cubic BN (F-43m) with Be on 3.12% of the B sites (2.7×10²¹ cm⁻³) (periodic array of neutral dopants, at the undoped r2SCAN lattice, no spin-orbit coupling) was studied in HSE06 on r2SCAN geometries (remark: not checked against measurements), where its band velocity relative to the undoped band's (corrected for the array's band folding, at the Fermi surface) equals 0.98, its spectral weight kept by the unfolded band (at the Fermi surface) equals 89 %, its share of the band on Be (at the Fermi surface) equals 2.7 % and its share of the band on the replaced atom before doping (at the Fermi surface) equals 0.5 %.

Si3Ge (P-4m2) with Tl on 12.5% of the Ge sites (1.5×10²¹ cm⁻³) (ordered alloy, periodic array of neutral dopants, at the undoped r2SCAN lattice, no spin-orbit coupling) was studied in TASK on r2SCAN geometries (remark: not checked against measurements; the mass is rough, as the band is strongly mixed), where its band velocity relative to the undoped band's (corrected for the array's band folding, at the Fermi surface) equals 0.99.

AlSb (F-43m) at a substitutional C doping level of 5.4×10²⁰ cm⁻³ (Sb-site dopant fraction x = 3.12%) (neutral dopants in a periodic supercell, lattice constants fixed at the undoped r2SCAN+rVV10 values, without SOC) was studied in TASK on r2SCAN geometries (remark: not checked against measurements), where its band velocity relative to the undoped band's (corrected for the array's band folding, at the Fermi surface) equals 0.98, its spectral weight kept by the unfolded band (at the Fermi surface) equals 86 %, its share of the band on C (at the Fermi surface) equals 0.5 % and its share of the band on the replaced atom before doping (at the Fermi surface) equals 2.7 %.

Within HSE06 on r2SCAN geometries, wurtzite-phase CdS (P6_3mc) with an Ga concentration of 5.5×10²⁰ cm⁻³ (2.78% of the Cd sites) (neutral dopants in a periodic supercell, lattice constants fixed at the undoped r2SCAN+rVV10 values, without SOC) (remark: not checked against measurements) is found to have a band velocity relative to the undoped band's (corrected for the array's band folding, at the Fermi surface) of 1.01, a spectral weight kept by the unfolded band (at the Fermi surface) of 92 %, a share of the band on Ga (at the Fermi surface) of 5.3 % and a share of the band on the replaced atom before doping (at the Fermi surface) of 1.3 %.

Within r²SCAN, InGaZnO4 (R3m) doped with lead to 7.7×10²⁰ atoms/cm³ (6.25% of the zinc sites) (crystal with separate Ga and Zn layers, neutral dopants in a periodic supercell, undoped r2SCAN lattice parameters, Cs site symmetry, without SOC) (remark: not checked against measurements) is found to have a band velocity relative to the undoped band's (corrected for the array's band folding, conduction band, at the level that one electron per dopant would reach) of 0.89, a spectral weight kept by the unfolded band (conduction band, at the level that one electron per dopant would reach) of 88 %, a share of the band on Pb (conduction band, at the level that one electron per dopant would reach) of 2.0 % and a share of the band on the replaced atom before doping (conduction band, at the level that one electron per dopant would reach) of 0.5 %.

rhenium-doped 2H-MoS2 (P63/mmc) at a doping level of 5.8×10²⁰ atoms/cm³ (3.12% Mo-site substitution) (layered bulk, neutral dopants in a periodic supercell, undoped r2SCAN+rVV10 lattice parameters, without SOC) was studied in TASK on r2SCAN+rVV10 geometries (remark: not checked against measurements; the mass is rough, as the band is strongly mixed), where its band velocity relative to the undoped band's (corrected for the array's band folding, at the Fermi surface) equals 0.94.

2H-MoTe2 (P63/mmc) with P on 1% of the Te sites (2.6×10²⁰ cm⁻³) (bulk layered crystal, periodic array of neutral dopants, at the undoped r2SCAN+rVV10 lattice, no spin-orbit coupling) was studied in LAK on r2SCAN+rVV10 geometries (remark: not checked against measurements), where its band velocity relative to the undoped band's (corrected for the array's band folding, valence band, at the level that one hole per dopant would reach) equals 0.87, its spectral weight kept by the unfolded band (valence band, at the level that one hole per dopant would reach) equals 67 %, its share of the band on P (valence band, at the level that one hole per dopant would reach) equals 3.5 % and its share of the band on the replaced atom before doping (valence band, at the level that one hole per dopant would reach) equals 0.3 %.

Within r²SCAN, C-doped BAs (F-43m, 3.12% of As sites substituted, 1.1×10²¹ cm⁻³) (neutral dopants arranged periodically, fixed undoped r2SCAN cell, without spin-orbit interaction) (remark: not checked against measurements) is found to have a band velocity relative to the undoped band's (corrected for the array's band folding, at the Fermi surface) of 0.98, a spectral weight kept by the unfolded band (at the Fermi surface) of 97 %, a share of the band on C (at the Fermi surface) of 1.7 % and a share of the band on the replaced atom before doping (at the Fermi surface) of 1.7 %.

Within r²SCAN, AlP (F-43m) at a substitutional Mg doping level of 3.8×10²⁰ cm⁻³ (Al-site dopant fraction x = 1.56%) (neutral dopants arranged periodically, fixed undoped r2SCAN cell, without spin-orbit interaction) (remark: not checked against measurements) is found to have a band velocity relative to the undoped band's (corrected for the array's band folding, at the Fermi surface) of 0.85, a spectral weight kept by the unfolded band (at the Fermi surface) of 76 %, a share of the band on Mg (at the Fermi surface) of 1.1 % and a share of the band on the replaced atom before doping (at the Fermi surface) of 0.3 %.

Within r²SCAN, InGaZnO4 (R3m) doped with niobium to 7.7×10²⁰ atoms/cm³ (6.25% of the indium sites) (Ga and Zn each in their own layers, supercell of neutral dopants, lattice constants from undoped r2SCAN, 3m dopant site, SOC not included) (remark: not checked against measurements; another form is close in energy, and other methods may prefer it; its carriers are neither clearly free nor bound) is found to have a band velocity relative to the undoped band's (corrected for the array's band folding, conduction band, at the level that one electron per dopant would reach) of 0.95, a spectral weight kept by the unfolded band (conduction band, at the level that one electron per dopant would reach) of 92 %, a share of the band on Nb (conduction band, at the level that one electron per dopant would reach) of 5.1 % and a share of the band on the replaced atom before doping (conduction band, at the level that one electron per dopant would reach) of 1.8 %.

Within TASK on r2SCAN geometries, β-Ga2O3 (C2/m) with V on 4.17% of the Ga sites (1.6×10²¹ cm⁻³) (periodic array of neutral dopants, site beside 6 O, at the undoped r2SCAN lattice, site symmetry m, no spin-orbit coupling) (remark: not checked against measurements) is found to have a band velocity relative to the undoped band's (corrected for the array's band folding, conduction band, at the level that one electron per dopant would reach) of 0.89, a spectral weight kept by the unfolded band (conduction band, at the level that one electron per dopant would reach) of 81 %, a share of the band on V (conduction band, at the level that one electron per dopant would reach) of 9.4 % and a share of the band on the replaced atom before doping (conduction band, at the level that one electron per dopant would reach) of 2.1 %.

ZnSe (F-43m) at a substitutional P doping level of 3.4×10²⁰ cm⁻³ (Se-site dopant fraction x = 1.56%) (neutral dopants arranged periodically, fixed undoped r2SCAN cell, without spin-orbit interaction) was studied in TASK on r2SCAN geometries (remark: not checked against measurements), where its band velocity relative to the undoped band's (corrected for the array's band folding, at the Fermi surface) equals 0.84, its spectral weight kept by the unfolded band (at the Fermi surface) equals 71 %, its share of the band on P (at the Fermi surface) equals 10 % and its share of the band on the replaced atom before doping (at the Fermi surface) equals 1.2 %.

Within r²SCAN, the P-4m2 phase of Si3Ge with gallium substituted for 0.521% of its silicon atoms (1.9×10²⁰ dopants per cm³) (ordered-alloy crystal, periodically repeated neutral dopant, C2v site next to 2 Si and 2 Ge, fixed undoped r2SCAN cell, no spin–orbit coupling) (remark: not checked against measurements; another form is close in energy, and other methods may prefer it) is found to have a band velocity relative to the undoped band's (corrected for the array's band folding, at the Fermi surface) of 0.98, a spectral weight kept by the unfolded band (at the Fermi surface) of 80 %, a share of the band on Ga (at the Fermi surface) of 2.8 % and a share of the band on the replaced atom before doping (at the Fermi surface) of 0.3 %.

ZnTe (F-43m) at a substitutional Sb doping level of 5.6×10²⁰ cm⁻³ (Te-site dopant fraction x = 3.12%) (neutral dopants in a periodic supercell, lattice constants fixed at the undoped r2SCAN+rVV10 values, without SOC) was studied in TASK on r2SCAN geometries (remark: not checked against measurements), where its band velocity relative to the undoped band's (corrected for the array's band folding, at the Fermi surface) equals 0.98, its spectral weight kept by the unfolded band (at the Fermi surface) equals 73 %, its share of the band on Sb (at the Fermi surface) equals 16 % and its share of the band on the replaced atom before doping (at the Fermi surface) equals 2.6 %.

heavily doped Ge (Fd-3m) with Zn substituting for 0.781% of the host atoms (3.4×10²⁰ cm⁻³) (periodic neutral impurities, r2SCAN lattice of the undoped host, spin-orbit coupling neglected, conduction band minimum taken at the L point) was studied in r²SCAN (remark: not checked against measurements; the mass is rough, as the band is strongly mixed), where its band velocity relative to the undoped band's (corrected for the array's band folding, at the Fermi surface) equals 0.95.

Within LAK on r2SCAN+rVV10 geometries, 2H-MoTe2 (P63/mmc) with Ge on 2.08% of the Te sites (5.4×10²⁰ cm⁻³) (bulk layered crystal, periodic array of neutral dopants, at the undoped r2SCAN+rVV10 lattice, no spin-orbit coupling) (remark: not checked against measurements) is found to have a band velocity relative to the undoped band's (corrected for the array's band folding, valence band, at the level that one hole per dopant would reach) of 0.66, a spectral weight kept by the unfolded band (valence band, at the level that one hole per dopant would reach) of 65 %, a share of the band on Ge (valence band, at the level that one hole per dopant would reach) of 0.7 % and a share of the band on the replaced atom before doping (valence band, at the level that one hole per dopant would reach) of 0.6 %.